Computed values

Formula, System, Theory, Remark, Relative energy with respect to the ferroelectric Pca2_1 phase [meV per formula unit]
m-ZrO2 (space group P21/c) with substitutional Sc at 6.25% of cation sites and H at 3.12% of anion sites, "stress-free, one quasi-random Zr30Sc2O62H2 cell", PBEsol, not checked against measurements, -56.8
"(Si, Sn):HfO2, antipolar orthorhombic Pbca, Si/(all cations) = 6.25%, Sn/(all cations) = 6.25%", "stress-free, one quasi-random Hf28Si2Sn2O64 cell", r2SCAN+rVV10, not checked against measurements; the polar phase is strongly distorted, 19.8
"monoclinic HfO2, space group P21/c, doped with praseodymium (12.5% of cation sites) and containing 3.12% compensating oxygen vacancies", "stress-free, one quasi-random Hf28Pr4O62 cell", PBEsol, not checked against measurements; the polar phase is strongly distorted, -22.3
antipolar orthorhombic (Pbca) ZrO2 with La on 12.5% of the cation sites and W on 6.25% of the cation sites, "stress-free, one quasi-random Zr26La4W2O64 cell", PBEsol, not checked against measurements, 2.1
tetragonal (P42/nmc) Hf0.25Zr0.75O2 doped with 6.25 at.% Ti (cation basis), "stress-free, one quasi-random Zr23Hf7Ti2O64 cell", LDA, the same calculation in r2SCAN+rVV10 missed its lab check, 20.6
antipolar orthorhombic (Pbca) Hf0.5Zr0.5O2 with Al on 6.25% of the cation sites and F on 3.12% of the anion sites, "stress-free, one quasi-random Hf15Zr15Al2O62F2 cell", PBEsol, not checked against measurements, 1.1
monoclinic (P21/c) Hf0.5Zr0.5O2 with Ho on 18.8% of the cation sites and compensating vacancies on 4.69% of the O sites, "stress-free, one quasi-random Hf13Zr13Ho6O61 cell", PBEsol, not checked against measurements; the polar phase is strongly distorted; a more distorted form of the stress-free polar phase is lower, -21.8
antipolar Pbca Hf0.5Zr0.5O2 co-doped with 12.5% Y on the cation sublattice and 6.25% F on the anion sublattice, "stress-free, one quasi-random Hf14Zr14Y4O60F4 cell", r2SCAN+rVV10, not checked against measurements, -12.1
"(Ca, Ta):HfO2, antipolar orthorhombic Pbca, Ca/(all cations) = 6.25%, Ta/(all cations) = 12.5%", "stress-free, one quasi-random Hf26Ta4Ca2O64 cell", r²SCAN, not checked against measurements, -11.9
"Ca/W co-substituted ZrO2 (monoclinic, P21/c) with cation fractions of 3.12% and 3.12%, respectively", "stress-free, one quasi-random Zr30CaWO64 cell", LDA, not checked against measurements, -35.2
"Sr/W co-substituted Hf0.5Zr0.5O2 (monoclinic, P21/c) with cation fractions of 6.25% and 6.25%, respectively", "stress-free, one quasi-random Hf14Zr14Sr2W2O64 cell", HSE06 on r2SCAN+rVV10 geometries, not checked against measurements, -44.2
nonpolar orthorhombic Pbcn polymorph of HfO2 at cation fractions of 3.12% Si and 3.12% Ti, "stress-free, one quasi-random Hf30SiTiO64 cell", r²SCAN, not checked against measurements, -3.9
"antipolar orthorhombic (Pbca) HfO2 with La on 12.5% of the cation sites and compensating vacancies on 3.12% of the O sites, the dopants filling adjacent cation planes in turn normal to the polar phase's b axis", "stress-free, Hf28La4O62 cell", r2SCAN+rVV10, not checked against measurements, -13.1
"Al/Mo co-substituted HfO2 (monoclinic, P21/c) with cation fractions of 6.25% and 3.12%, respectively", "stress-free, one quasi-random Hf29Al2MoO64 cell", r²SCAN, not checked against measurements, -56.2
antipolar Pbca HfO2 co-doped with 6.25% Sc on the cation sublattice and 3.12% H on the anion sublattice, "stress-free, one quasi-random Hf30Sc2O62H2 cell", LDA, not checked against measurements, -16.7
"t-HfO2 (space group P42/nmc) with 3.12% Mg on cation sites, 1.56% compensating V_O and 1.56% uncompensated V_O, each per O site", "stress-free, one quasi-random Hf31MgO62 cell", LDA, "the same calculation in r2SCAN+rVV10 missed its lab check; the tetragonal cell is distorted, and is tetragonal only on average", 46.0
"La/V co-substituted HfO2 (monoclinic, P21/c) with cation fractions of 9.38% and 9.38%, respectively", "stress-free, one quasi-random Hf26La3V3O64 cell", r2SCAN+rVV10, not checked against measurements; the polar phase is strongly distorted, 13.0
antipolar orthorhombic (Pbca) Hf0.75Zr0.25O2 with Sr on 3.12% of the cation sites and compensating vacancies on 1.56% of the O sites, "stress-free, one quasi-random Hf23Zr8SrO63 cell", PBEsol, not checked against measurements, -16.1
"(Sc, W):ZrO2, antipolar orthorhombic Pbca, Sc/(all cations) = 6.25%, W/(all cations) = 3.12%", "stress-free, one quasi-random Zr29Sc2WO64 cell", r2SCAN+rVV10, not checked against measurements, -12.0
"monoclinic ZrO2, space group P21/c, doped with holmium (6.25% of cation sites) and containing 1.56% compensating oxygen vacancies", "stress-free, one quasi-random Zr30Ho2O63 cell", PBEsol, not checked against measurements, -44.2
"Si-substituted Pbca Hf0.75Zr0.25O2 (antipolar orthorhombic), Si/(all cations) = 6.25%", "stress-free, one quasi-random Hf23Zr7Si2O64 cell", r²SCAN, not checked against measurements, 19.2
ZrO2 in the tetragonal P42/nmc phase with S at an anion-site fraction of 6.25%, "stress-free, Zr32O60S4 cell", r2SCAN+rVV10, "this method missed its lab check; the tetragonal cell is distorted, and is tetragonal only on average", 41.7
"antipolar orthorhombic (Pbca) HfO2 with Sr on 6.25% of the cation sites and compensating vacancies on 3.12% of the O sites, with the dopants filling adjacent cation planes in turn, normal to the polar phase's c axis", "stress-free, Hf30Sr2O62 cell", r2SCAN+rVV10, not checked against measurements, -10.4
"Sc/V co-substituted HfO2 (monoclinic, P21/c) with cation fractions of 9.38% and 9.38%, respectively", "stress-free, one quasi-random Hf26Sc3V3O64 cell", PBEsol, not checked against measurements, -46.9